Calculated properties

| Compound | Case | Theory | Shortest bond of Cd (at its best place at the wall) [Å] | Bader charge of Cd (at its best place at the wall) [e] | Shortest bond of Cd (in its preferred domain) [Å] | Bader charge of Cd (in its preferred domain) [e] |
|---|---|---|---|---|---|---|
| Cd in place of Zn at the 180° domain wall on (21-30) in wurtzite ZnO | an IDB* with a kink every 2½ cells, whose step moves those kinks, charge 0, one defect per 89 Å² of wall | r²SCAN+rVV10 | 2.13 | 1.22 | 2.16 | 1.21 |